Simulation summary

Task: estimate the PBE+D4 result for Li$_{2}$AuP in P6$_{3}$/mmc.
Answer: density of states within about 0.2 eV of the Fermi level 0.070 states/eV per atom

Task: estimate the PBEsol result for AgCd in Fd$\bar{3}$m.
Answer: density of states within about 0.2 eV of the Fermi level 0.251 states/eV per atom and mean Fermi velocity 14.83 10⁵ m/s

Q: What does r2SCAN give for Ag2KVF6 in Fm-3m?
A: The density of states within about 0.2 eV of the Fermi level is 0.808 states/eV per atom, the spin polarisation near the Fermi level is 92.46 % and the largest spin moment on one atom is 1.562 μB.

Q: What does r2SCAN give for Bi$_{2}$Sb$_{2}$P$_{3}$Cl$_{3}$ in Cm?
A: The density of states within about 0.2 eV of the Fermi level is 0.264 states/eV per atom.

Task: estimate the PBE result for Mn$_{3}$Ir in P6$_{3}$/mmc ([1$\bar{1}$00] axis strained uniaxially by +4.5%).
Answer: density of states within about 0.2 eV of the Fermi level 1.098 states/eV per atom, energy relative to the unstrained cell 24.49 meV/atom and uniaxial stress, positive in tension 14.84 GPa

Q: What does PBE give for NbVN$_{2}$ in Pmma (+1.5% biaxial strain in (010), no Poisson relaxation)?
A: The density of states within about 0.2 eV of the Fermi level is 0.326 states/eV per atom, the energy relative to the unstrained cell is 9.995 meV/atom and the mean in-plane stress, positive in tension is 10.89 GPa.

Task: estimate the SCAN result for CsCl-type ruthenium monosilicide.
Answer: density of states within about 0.2 eV of the Fermi level 0.111 states/eV per atom

Task: estimate the AM05 result for ScHfRu$_{2}$ in P4/mmm.
Answer: density of states within about 0.2 eV of the Fermi level 0.430 states/eV per atom and mean Fermi velocity 6.324 10⁵ m/s

Task: estimate the PBE+D2 result for NiCuAl2 in P4/mmm (-3% biaxial strain in the (110) plane).
Answer: density of states within about 0.2 eV of the Fermi level 0.234 states/eV per atom and mean Fermi velocity 9.063 10⁵ m/s

In experiments on FeCo (Pm-3m), the ordered moment is 2.9 μB (for Fe, ordered alloy, neutron diffraction and magnetometer).
Task: estimate the PBEsol result for B2 FeCo in Pm$\bar{3}$m.
Answer: density of states within about 0.2 eV of the Fermi level 0.729 states/eV per atom, mean Fermi velocity 3.416 10⁵ m/s, spin polarisation near the Fermi level -60.82 % and largest spin moment on one atom 2.717 μB

Q: What does r2SCAN give for Hf2TiVN4 in P4mm (-1.2% uniaxial strain along [100])?
A: The density of states within about 0.2 eV of the Fermi level is 0.488 states/eV per atom, the energy relative to the unstrained cell is 2.244 meV/atom and the uniaxial stress, positive in tension is -5.427 GPa.

Task: estimate the PBE result for Pt$_{2}$Al$_{3}$ in P$\bar{3}$m1 (under 5 GPa pressure).
Answer: density of states within about 0.2 eV of the Fermi level 0.170 states/eV per atom

Task: estimate the PBEsol result for PtB in Pnma (on the lattice of CoB).
Answer: density of states within about 0.2 eV of the Fermi level 0.214 states/eV per atom

Task: estimate the revPBE result for CsCl-type YRh (under 8 GPa pressure) (remark: doubtful).
Answer: density of states within about 0.2 eV of the Fermi level 0.512 states/eV per atom and mean Fermi velocity 4.975 10⁵ m/s

Task: estimate the PBE result for Ge2V3C3Sn2 in P3m1 (on the lattice of Ge2Si3C3Sn2).
Answer: density of states within about 0.2 eV of the Fermi level 0.561 states/eV per atom, spin polarisation near the Fermi level 34.30 % and largest spin moment on one atom 0.842 μB

In experiments on MnS (α, Fm-3m) at ambient pressure, the ordered moment is 5 μB (for Mn, low temperature, neutron diffraction).
Q: What does PBE give for alpha-manganese(II) sulfide (under 12 GPa pressure) (remark: not the ground state)?
A: The density of states within about 0.2 eV of the Fermi level is 0.688 states/eV per atom, the mean Fermi velocity is 5.868 10⁵ m/s, the spin polarisation near the Fermi level is -26.19 %, the largest spin moment on one atom is 3.567 μB, the Drude plasma energy (mean over directions) is 7.083 eV and the resistivity times mean free path, ρλ (mean over directions) is 6.558 10⁻¹⁶ Ω m².